Calculated properties

In$_{7}$P$_{2}$As$_{3}$Sb$_{2}$ [R3m] by PET-MAD-S 1.6 (machine-learned potential) -> wavenumber of the lowest-lying optical phonon at the Brillouin zone centre (negative if imaginary) 23.99 cm⁻¹
ZnHg$_{3}$Te$_{4}$ [Amm2] by N12 -> wavenumber of the lowest-lying optical phonon at the Brillouin zone centre (negative if imaginary) 10.83 cm⁻¹
Mg7ZnSn4 [P-43m], on the lattice of Mg7ZnGe4 by SevenNet-0 (machine-learned potential) -> wavenumber of the lowest-lying optical phonon at the Brillouin zone centre (negative if imaginary) 51.11 cm⁻¹
CdZnSe2 [Pmc21] by HSE -> wavenumber of the lowest-lying optical phonon at the Brillouin zone centre (negative if imaginary) 39.46 cm⁻¹
Ga$_{4}$Se$_{3}$S [P6$_{3}$mc], -1.2% biaxial strain in the (0001) plane by rVV10 -> wavenumber of the lowest-lying optical phonon at the Brillouin zone centre (negative if imaginary) 12.33 cm⁻¹
Mg$_{3}$Y$_{3}$AuSi$_{2}$ [P-62m] by GGA-PBEsol -> wavenumber of the lowest-lying optical phonon at the Brillouin zone centre (negative if imaginary) 98.96 cm⁻¹
Cd3ZnSe2Te2 [P3m1] by GGA-PBEsol -> wavenumber of the lowest-lying optical phonon at the Brillouin zone centre (negative if imaginary) 26.59 cm⁻¹, direction-averaged lattice contribution to the thermal conductivity at room temperature 4.684 W m-1 K-1, lattice contribution to the thermal conductivity normal to the c axis at room temperature 4.863 W m-1 K-1, κ$_{L}$ along the c axis at room temperature 4.326 W m-1 K-1, average κ$_{L}$ at room temperature (isotopically pure) 4.769 W m-1 K-1
chalcopyrite zinc germanium arsenide, +1.2% biaxial strain in the (110) plane by GGA-PBEsol -> wavenumber of the lowest-lying optical phonon at the Brillouin zone centre (negative if imaginary) 68.46 cm⁻¹
ZrAuZn$_{4}$ [P6/mmm], -0.8% biaxial strain in the (11-20) plane by PET-MAD-S 1.6 (machine-learned potential) -> wavenumber of the lowest-lying optical phonon at the Brillouin zone centre (negative if imaginary) 66.72 cm⁻¹
BiSAt [P21/m], +4.5% uniaxial strain along [100] by DFT-LDA -> wavenumber of the lowest-lying optical phonon at the Brillouin zone centre (negative if imaginary) 33.87 cm⁻¹
2H-niobium disulphide, -1.2% biaxial strain in the (0001) plane by BEEF-vdW -> wavenumber of the lowest-lying optical phonon at the Brillouin zone centre (negative if imaginary) 16.63 cm⁻¹
chalcopyrite silver gallium telluride, +3% biaxial strain in the (110) plane by HSE -> wavenumber of the lowest-lying optical phonon at the Brillouin zone centre (negative if imaginary) 34.34 cm⁻¹
Mg$_{6}$Al$_{2}$N [Fm-3m] by r²SCAN -> wavenumber of the lowest-lying optical phonon at the Brillouin zone centre (negative if imaginary) 118.5 cm⁻¹
RbY$_{2}$TlS$_{4}$ [P-6m2] by r²SCAN -> wavenumber of the lowest-lying optical phonon at the Brillouin zone centre (negative if imaginary) 39.85 cm⁻¹
potassium metagallate [Pna2$_{1}$] by HISS -> wavenumber of the lowest-lying optical phonon at the Brillouin zone centre (negative if imaginary) 67.41 cm⁻¹
WTaMo4 [Cmmm] by EAM (force field) -> wavenumber of the lowest-lying optical phonon at the Brillouin zone centre (negative if imaginary) 133.3 cm⁻¹
Rh$_{3}$Ga$_{2}$Al [P4/mmm] by r²SCAN -> wavenumber of the lowest-lying optical phonon at the Brillouin zone centre (negative if imaginary) 85.39 cm⁻¹
Sn$_{3}$TeSe$_{8}$ [R-3m] by r2SCAN+rVV10 -> wavenumber of the lowest-lying optical phonon at the Brillouin zone centre (negative if imaginary) 55.44 cm⁻¹
In$_{2}$Al$_{3}$As$_{3}$Sb$_{2}$ [Imm2] by PET-OMat-S (machine-learned potential) -> wavenumber of the lowest-lying optical phonon at the Brillouin zone centre (negative if imaginary) 36.58 cm⁻¹, direction-averaged lattice contribution to the thermal conductivity at room temperature 9.267 W m-1 K-1, average κ$_{L}$ at room temperature (isotopically pure) 9.318 W m-1 K-1
RbO$_{2}$Cl [Cmcm], +1.8% shear strain between [001] and [100] by r2SCAN+D4 -> wavenumber of the lowest-lying optical phonon at the Brillouin zone centre (negative if imaginary) 26.11 cm⁻¹, mean electronic dielectric constant ε$_{∞}$ 2.485, long-wavelength index of refraction (isotropic average) 1.576
Nb2C [P-3m1], -1.2% uniaxial strain along [0001] by CHGNet 0.3.0 (machine-learned potential) -> wavenumber of the lowest-lying optical phonon at the Brillouin zone centre (negative if imaginary) 64.90 cm⁻¹
SrMn$_{2}$NAs [Cmcm], on the lattice of CaMn2NAs by SevenNet-l3i5 (machine-learned potential) -> wavenumber of the lowest-lying optical phonon at the Brillouin zone centre (negative if imaginary) 70.25 cm⁻¹
KGaSe$_{2}$ [I4/mcm] by r²SCAN -> wavenumber of the lowest-lying optical phonon at the Brillouin zone centre (negative if imaginary) 81.05 cm⁻¹
Mg$_{2}$Si$_{2}$P$_{3}$As [C2] by GGA-PBEsol -> wavenumber of the lowest-lying optical phonon at the Brillouin zone centre (negative if imaginary) 98.63 cm⁻¹
OsSi4P4 [P1] by GGA-PBEsol -> wavenumber of the lowest-lying optical phonon at the Brillouin zone centre (negative if imaginary) 177.6 cm⁻¹, mean electronic dielectric constant ε$_{∞}$ 15.14, long-wavelength index of refraction (isotropic average) 3.892
1T-platinum(IV) sulfide, -1.5% biaxial strain in the (10-10) plane by optB88-vdW -> wavenumber of the lowest-lying optical phonon at the Brillouin zone centre (negative if imaginary) 286.4 cm⁻¹
Hf$_{2}$NbC$_{3}$ [P-3m1], +1.6% uniaxial strain along [0001] by GGA-PBEsol -> wavenumber of the lowest-lying optical phonon at the Brillouin zone centre (negative if imaginary) 116.9 cm⁻¹
BaLa$_{2}$SnO$_{6}$ [R3], on the lattice of SrLa2SnO6 by HSE -> wavenumber of the lowest-lying optical phonon at the Brillouin zone centre (negative if imaginary) 99.39 cm⁻¹
wurtzite boron phosphide [P6$_{3}$mc], -2.4% uniaxial strain along [0001] by GGA-PBEsol -> wavenumber of the lowest-lying optical phonon at the Brillouin zone centre (negative if imaginary) 201.0 cm⁻¹, mean electronic dielectric constant ε$_{∞}$ 9.247, long-wavelength index of refraction (isotropic average) 3.041, optical birefringence (extraordinary minus ordinary) 0.044 [measured: unstrained BP (F-43m): refractive index = 3.34 (at 458 nm, 298 K, Brewster angle); unstrained BP (zincblende, F-43m): electronic permittivity = 8.6]
SrZn3 [R-3m] by PET-OMat-S (machine-learned potential) -> wavenumber of the lowest-lying optical phonon at the Brillouin zone centre (negative if imaginary) 60.65 cm⁻¹
Zr$_{2}$Bi [I4/mmm], on the lattice of Ti2Bi by HSE -> wavenumber of the lowest-lying optical phonon at the Brillouin zone centre (negative if imaginary) 63.61 cm⁻¹
zircon-type LuVO4 [I41/amd] by r²SCAN -> wavenumber of the lowest-lying optical phonon at the Brillouin zone centre (negative if imaginary) 94.55 cm⁻¹, direction-averaged lattice contribution to the thermal conductivity at room temperature 7.181 W m-1 K-1, lattice contribution to the thermal conductivity normal to the c axis at room temperature 6.883 W m-1 K-1, κ$_{L}$ along the c axis at room temperature 7.779 W m-1 K-1, average κ$_{L}$ at room temperature (isotopically pure) 7.188 W m-1 K-1 [measured: thermal conductivity = 7.96 W/(m K) (zircon type, along a), thermal conductivity = 9.77 W/(m K) (zircon type, along c)]